Simulation summary

formula; symmetry; case; theory; remark; result
monoclinic HfO₂; P2₁/c; Hf-site Ca complexed with Hf-site Nb, charge -1, atom: O with 1 Nb at 1.87 Å, 1 Hf at 2.10 Å and 1 Ca at 2.38 Å, 1.9 Å from the defect; HSE06 ΔSCF on r2SCAN geometries; such values missed their lab check; "O 1s core-level shift relative to the same site in the perfect crystal -0.06 eV; ΔEB(O 1s) relative to the perfect-crystal O site average -0.32 eV"
CH₃CH₂I(a) → CH₂CH₂I(a) + H(a) on the Mo(110) surface with a preadsorbed iodine density of 5.3 atoms/nm²; -; 1.12 nm² cell; r2SCAN+rVV10//rev-vdW-DF2; "the same calculation in rev-vdW-DF2 missed its lab check on clean surfaces' barriers; the barrier may be too high, as the path starts above the reactants' lowest state; the clean surface's value is doubtful; the saddle is mainly another motion than the bond's breaking; further bonds break past the saddle"; ΔEa,app (covered − clean), with gas-phase reference states 1.31 eV